Simulation summary

Within derived from HSE06, and from the study of a defect (r2SCAN, against HSE06's band edges), Al_Ti in tetragonal LiGaTi₂N₄ [I4̄] is found to have a distance of the dopant's acceptor level from the nearer band edge of 0.99 eV.
Within BEEF-vdW, tetragonal lanthanum oxytelluride [I4/mmm] is found to have a calculated band gap of 2.06 eV.
the trigonal CsTa₁₄Si₁₄N₃₅(0001) surface [P3] was studied in RPBE, where its adsorption energy of O by RPBE equals -0.53 eV.
C-type yttria was studied in DFT-HSE06, where its calculated least direct gap equals 5.68 eV and its calculated band gap with spin-orbit coupling equals 5.65 eV. Experiment gives it a band gap of 5.5 eV and a band gap of 5.6 eV (approximate).
tetragonal BaRh₂Ge₂ [I4/mmm] was studied in DFT-r2SCAN, where its elongation of the equilibrium shape equals 1, its flatness of the equilibrium shape equals 1.58, its share of the equilibrium shape on its main form of face equals 41 %, its mean surface energy of the equilibrium shape equals 1.06 J/m², its formation energy of a 5 nm particle equals -0.639 eV per atom and its sphericity of the equilibrium shape equals 0.92.
tetragonal BaCdSi [P4/nmm] was studied in optB86b-vdW, where its density equals 5.55 g/cm³, its energy above competing phases equals 55 meV/atom and its states at Fermi level equals 0.11 per eV per atom.
Within DFT-r2SCAN, tetragonal ZrZn₃Al₂ [P4/mmm] is found to have a bulk modulus of 102 GPa.
Within DFT-r2SCAN, orthorhombic TbMg₂Ni [Cmcm] is found to have a density of 5.36 g/cm³, an energy above competing phases of 16 meV/atom and a states at Fermi level of 0.59 per eV per atom.
Within DFT-r2SCAN, monoclinic Tc₆CoIr₃ [P2₁/m] is found to have a largest atomic moment of 1.47 μB and a lead of parallel spins over the best other order of -67 meV per magnetic atom.
Hf2N2Te [C2/c] was studied in DFT-HSE06, where its calculated band gap equals 1.96 eV.
tetragonal Cs₂MgH₄ [I4/mmm] was studied in r2SCAN+rVV10, where its formation energy equals -0.36 eV per atom.
the monoclinic La₂TaVO₆(011) surface [P2₁/c] was studied in DFT-r2SCAN, where its surface energy equals 1.12 J/m².
the zinc-blende boron phosphide(211) surface [F4̄3m] was studied in r2SCAN+rVV10 (remark: may be polar), where its surface energy equals 2.67 J/m².
Within DFT-r2SCAN, the orthorhombic ZrMnAl(211) surface [Imma] is found to have a surface energy of 1.80 J/m².
orthorhombic La₂Th [Immm] was studied in r2SCAN+rVV10, where its formation energy equals 0.05 eV per atom.
rhombohedral NiW₄Mo₃S₁₄ [R3] was studied in r2SCAN+rVV10, where its volume equals 17.5 Å³ per atom.
Within DFT-r2SCAN, Ni2Sn5 [P-3m1] is found to have a shear modulus of 24 GPa and a Young's modulus of 65 GPa.
monoclinic TlHo₂(AsO₄)₃ [C2/c] was studied in G₀W₀@r2SCAN (remark: 4f levels left out), where its calculated band gap by G0W0 equals 3.99 eV.
orthorhombic Mn₅Ga₃Ge₂ [Cmcm] was studied in DFT-r2SCAN, where its formation energy equals -0.12 eV per atom.
monoclinic Fe₃CoAs₈ [P2/m] was studied in DFT-r2SCAN, where its largest atomic moment equals 0.94 μB, its magnetisation equals 0.00 T, its size of the spin polarisation at Fermi level equals 0.00 % and its lead of parallel spins over the best other order equals -22 meV per magnetic atom.
monoclinic CuSc₂Ti₈N₈ [C2] was studied in DFT-r2SCAN, where its net magnetic moment equals 0.00 μB per atom.
Within DFT-r2SCAN, the rhombohedral Sc₅N₄(0001) surface [R3̄m] is found to have a work function of 4.75 eV.
Within DFT-HSE06, triclinic Cu₂Zn₂Ge₃I₁₂ [P1̄] is found to have a calculated least direct gap of 2.62 eV and a calculated band gap with spin-orbit coupling of 2.38 eV.
rhombohedral Sc₁₀C₃O₈ [R3̄m] was studied in DFT-r2SCAN, where its formation energy equals -2.70 eV per atom.
trigonal Ba₇ThTa₁₅MoO₄₈ [P3] was studied in DFT-r2SCAN, where its formation energy equals -3.21 eV per atom.
trigonal Sr₁₀(O₂)(PO₄)₆ [P3̄] was studied in DFT-r2SCAN, where its formation energy equals -3.09 eV per atom.
V_Si⁰ in triclinic gadolinium pyrosilicate [P1̄] (Si-rich regime) was studied in DFT-r2SCAN, where its formation energy equals 12.31 eV.
orthorhombic LiHg₂InS₄ [Pmn2₁] was studied in r2SCAN+rVV10, where its density equals 5.64 g/cm³, its energy above competing phases equals 24 meV/atom and its cohesive energy equals 2.92 eV/atom.
Within DFT-r2SCAN, the (100) surface of Cu2Cr3IrSe8 [P4332] is found to have a surface energy of 0.67 J/m².
Within r2SCAN+rVV10, orthorhombic ThOs₂Si [Cmcm] is found to have a density of 14.05 g/cm³, an energy above competing phases of 17 meV/atom, a cohesive energy of 7.59 eV/atom and a states at Fermi level of 0.39 per eV per atom.
monoclinic KTeO₃F [P2₁/c] was studied in r2SCAN+rVV10, where its bulk modulus equals 33 GPa.
triclinic InGaAl₂Te₆ [P1] was studied in DFT-HSE06, where its net magnetic moment equals 0.00 μB per atom.